Calculated properties

PET-OMat-S (machine-learned potential) gives Al4Ga3InCa2Ba2 [#107] a B_0 of 29 GPa.

HSE06 predicts that ordered Zr2.5Ti0.5Sn [#139] has a calculated VBM–CBM gap of 0.00 eV.

PBEsol predicts that NbGa3 [I4/mmm] (-0.8% uniaxial strain along [001]) (remark: doubtful) has a free-carrier plasma energy averaged over all directions of 2.336 eV and a Drude ħω_p (c-axis component) of 2.394 eV.

QSGW predicts that AuRb2H5 [#107] ((001) in-plane biaxial strain of +3.6%) has a calculated VBM–CBM gap of 4.45 eV.